Computed values

CoCp2 adsorbed on bare Al(111), non-dissociative adsorption, θ = 0.91 nm⁻² by r²SCAN+rVV10 -> work function change on adsorption -1.14 eV, magnitude of the adsorbate's Hirshfeld spin moment 0.71 μB
solid Mn(C5H4tBu)2, molecular crystal in the P21/c structure, primitive cell of 2 formula units by rev-vdW-DF2 (remark: this method missed its lab check on differences between like compounds; this functional's sublimation energies depend on the pseudopotentials) -> sublimation enthalpy at 298 K 105.4 kJ/mol
protolysis reaction RuCl4(g) + HN(CH3)2(g) → Ru(N(CH3)2)Cl3(g) + HCl(g) by transition-state theory with Eckart tunneling on PBE0-D3(BJ)//ωB97X-D3(BJ) (remark: the same calculation in ωB97M-V missed its lab check on rates; a ground state's spin is unsure) -> log10 of the rate constant in cm³ molecule⁻¹ s⁻¹ (100 °C, high-pressure limit) -16.0, log10 of the rate constant in cm³ molecule⁻¹ s⁻¹ (200 °C, high-pressure limit) -15.6, log10 of the rate constant in cm³ molecule⁻¹ s⁻¹ (300 °C, high-pressure limit) -15.3, log10 of the rate constant in cm³ molecule⁻¹ s⁻¹ (400 °C, high-pressure limit) -15.0
β-Si3N4(0001) passivated by 6.0 OH and 6.0 NH per nm², etch step (*N)2(*NH)SiF + HF(g) + NH3(g) → (*N)2SiF2···*NH2 + NH3(g) (HF adding across the Si-N back bond (to *NH), with NH3 as the proton's relay), 1.50 nm² supercell by rev-vdW-DF2//r²SCAN+rVV10 (remark: not checked against measurements; a proton is already shared or passed in the adsorbed state; the surface is metastable, as it has a lower form) -> co-adsorption energy of both molecules before reaction (negative if bound) -1.42 eV
reaction Ru(Cp)* → Ru* + (Cp)* on Al/Ru-terminated RuAl(110) by r²SCAN+rVV10//rev-vdW-DF2 (remark: this method puts whole depositions too far uphill; the slab's lower magnetic state isn't used) -> reaction energy (each species adsorbed separately) 0.87 eV
Hf-O bond-breaking step in wet etching of HfO2 (modeled by the Hf(OH)3-OHf(OH)3 cluster) by liquid water, hydrolytic cleavage in neat water with 6 additional explicit waters by LC-ωPBE-D3(BJ)/SMD//B3LYP-D4 (remark: this method missed its lab check; includes the metal's uptake of water; the metal may hold too few waters; forms with a further bridge, which can be much lower, were left out) -> Gibbs energy of the reactant complex relative to the separated reactants (25 °C) -128.4 kJ/mol, Gibbs energy of the transition state relative to the separated reactants (Hf-O breaks, 25 °C) -74.6 kJ/mol, Gibbs energy of the product complex relative to the separated reactants (25 °C) -105.2 kJ/mol
4H-carborundum in P6_3mc, Si–F defect pair (Si_C–F_C), lowest formation energy configuration for each q by DFT-HSE06 (remark: not checked against measurements) -> relaxation volume (charge +1, Fermi level at the valence band top) 18.3 Å³, relaxation volume (charge +1, Fermi level at the conduction band bottom) 18.6 Å³, slope of the formation energy with tensile biaxial strain in the (001) plane (charge +1, Fermi level at the valence band top) -442 meV/%, slope of the formation energy with tensile strain under uniaxial stress along [100] (charge +1, Fermi level at the valence band top, minimum over orientations) -277 meV/%, slope of the formation energy with tensile strain under uniaxial stress along [100] (charge +1, Fermi level at the valence band top, maximum over orientations) -3 meV/%
amorphous In-Ga-Zn oxide (In:Ga:Zn = 3:2:1), O atom (bonded to 3 In at 2.00 to 2.14 Å), defect-free, quenched sample 6 by LAK on r²SCAN geometries (remark: such values missed their lab check; a learned potential made the glass) -> quadrupole coupling C_Q of ¹⁷O 3.11 MHz
OH-terminated α-cristobalite SiO2(101) with 4.9 single Si-OH groups per nm², band of the Si-O stretch of OH bonded to Si (mixed with the motion of the slab's own bonds; bend of OH bonded to Si; 7 modes per cell) at the reacting site before the step Hf-O-H* + HfCl4 → Hf-O-HfCl3* + HCl (earlier: HfCl4 binds at O-H and loses Cl as HCl, then H2O replaces the grafted group's Cl with OH, releasing HCl (three times)), 1.6 nm² surface cell by r²SCAN+rVV10 -> mean length of the stretching bonds 1.620 Å, Cartesian force constant between the bond's two atoms (along the bond) 27.8 eV/Å², share of the named motion in the band 60 %
hexagonal lanthanum sesquioxide, O–Ge defect pair (O_i–Ge_La), lowest formation energy configuration for each q by DFT-HSE06 (remark: not checked against measurements) -> change in formation energy at a hydrostatic volume change of -1.5% (charge -1, Fermi level at the valence band top) 88 meV, change in formation energy at a hydrostatic volume change of +1.5% (charge -1, Fermi level at the valence band top) -99 meV, change in formation energy at -2% biaxial strain in the (001) plane (charge -1, Fermi level at the valence band top) -286 meV, change in formation energy at +2% biaxial strain in the (001) plane (charge -1, Fermi level at the valence band top) 29 meV, change in formation energy at -1% strain under uniaxial stress along [100] in the most favourable orientation (charge -1, Fermi level at the valence band top) -67 meV, change in formation energy at +1% strain under uniaxial stress along [100] in the most favourable orientation (charge -1, Fermi level at the valence band top) -20 meV
wurtzite GaN in P63mc, Al on Ga's site next to B on Ga's site, charge +1, spin 1/2, about Cs symmetry, nucleus: N with 4 Ga at 1.95 Å, 2.98 Å from the atom with the most spin, mean of 2 alike by DFT-HSE06 -> isotropic ¹⁴N hyperfine coupling a 3.84 MHz, axial ¹⁴N hyperfine coupling b (A∥ = a + 2b) 2.39 MHz, quadrupole coupling eQVzz/h of ¹⁴N 0.17 MHz, field-gradient asymmetry η 0.12, net spin on the atom (in its Voronoi cell) 0.041 electrons, net s spin on the atom (in its PAW sphere) 0.002 electrons
a shorted capacitor of polar (Pca21) ZrO2 (001) between W(110) electrodes, 8 cation planes thick, bcc W strained to fit the film, abrupt single-domain model, polarization counted from cubic fluorite, with 1 O removed for each outermost cation at its top interface, polarized away from the top interface by TASK on r²SCAN+rVV10 geometries (remark: the same calculation in HSE06 missed its lab check) -> electron barrier (interface that the polarization points away from) 1.57 eV, electron barrier (interface that the polarization points toward) 2.26 eV, hole barrier (interface that the polarization points away from) 3.56 eV, hole barrier (interface that the polarization points toward) 2.87 eV